DFT results

Crystal & Space group & System & Theory & Remark & Result \\
\hline
La-Ga-Al compound LaGaAl & P6₃/mmc, hexagonal & - & optPBE-vdW & - & density of states within about 0.2 eV of the Fermi level 0.600 states/eV per atom; shear modulus (Hill average) 49.21 GPa; Young's modulus (Hill average) 117.5 GPa; elastic constant C11 144.6 GPa; elastic constant C12 36.37 GPa; elastic constant C13 33.68 GPa \\
Se₃SnTeZr & P3m1, trigonal & - & rVV10 & - & density of states within about 0.2 eV of the Fermi level 0.283 states/eV per atom; shear modulus (Hill average) 12.86 GPa; Young's modulus (Hill average) 33.91 GPa; elastic constant C11 78.47 GPa; elastic constant C12 27.97 GPa; elastic constant C13 13.62 GPa \\
tantalum vanadium carbide Ta₂VC & P6₃/mmc, hexagonal & - & LDA (VWN) & - & density of states within about 0.2 eV of the Fermi level 1.087 states/eV per atom \\
Rh-Al compound Rh₃Al & I4/mmm, tetragonal & in the Ag₃Al lattice & LDA & - & density of states within about 0.2 eV of the Fermi level 1.199 states/eV per atom; mean Fermi velocity 1.911 10⁵ m/s \\
nickel(II) telluride & R-3m, rhombohedral & under uniaxial strain of -2% in the [1-100] direction & rVV10 & - & density of states within about 0.2 eV of the Fermi level 0.739 states/eV per atom; mean Fermi velocity 4.638 10⁵ m/s; energy relative to the unstrained cell 1.932 meV/atom; uniaxial stress, positive in tension -1.381 GPa \\
TaRhNiCu & I-4m2 & - & r2SCAN & - & density of states within about 0.2 eV of the Fermi level 0.438 states/eV per atom; mean Fermi velocity 4.868 10⁵ m/s \\
Ti3Co2Cu3 & P-62m & - & SG4 & - & density of states within about 0.2 eV of the Fermi level 0.653 states/eV per atom \\
HfSi & Cmcm & - & optB88-vdW & - & density of states within about 0.2 eV of the Fermi level 0.251 states/eV per atom \\
silver copper iodide AgCu₂I₄ & P-42m, tetragonal & (001) biaxial strain, ε = +2.4% & r2SCAN & doubtful: the average over energy may be far from the value at the Fermi level itself, and can even change the other way & density of states within about 0.2 eV of the Fermi level 0.810 states/eV per atom \\
titanium aluminum nitride Ti₂AlN & R-3m, rhombohedral & - & r2SCAN & - & density of states within about 0.2 eV of the Fermi level 0.441 states/eV per atom; mean Fermi velocity 3.542 10⁵ m/s; Drude plasma energy (mean over directions) 3.761 eV; Drude plasma energy (in the basal plane) 3.771 eV; Drude plasma energy (along c) 3.740 eV; resistivity times mean free path, ρλ (mean over directions) 14.93 10⁻¹⁶ Ω m² \\
Sr-In-Zn-Ga compound SrInZn₂Ga & Imm2, orthorhombic & - & r2SCAN & - & density of states within about 0.2 eV of the Fermi level 0.325 states/eV per atom; Drude plasma energy (mean over directions) 5.646 eV; resistivity times mean free path, ρλ (mean over directions) 14.57 10⁻¹⁶ Ω m² \\
PtSeTe & P-3m1 & -2.25% uniaxial strain along [1-100] & r2SCAN & - & density of states within about 0.2 eV of the Fermi level 0.353 states/eV per atom \\
InAl3P3Bi & P3m1 & at 4.5 GPa & r2SCAN+D3(BJ) & - & density of states within about 0.2 eV of the Fermi level 0.075 states/eV per atom \\
HfRh2Cu & P4/mmm & - & SCAN & - & density of states within about 0.2 eV of the Fermi level 0.871 states/eV per atom; mean Fermi velocity 2.877 10⁵ m/s \\
Ta-Au compound TaAu₃ & I4/mmm, tetragonal & - & SCAN & - & density of states within about 0.2 eV of the Fermi level 0.332 states/eV per atom; mean Fermi velocity 6.136 10⁵ m/s \\
Mo-Ni-Cu compound MoNiCu & I4mm, tetragonal & - & OFR2 & - & density of states within about 0.2 eV of the Fermi level 0.662 states/eV per atom; mean Fermi velocity 4.515 10⁵ m/s \\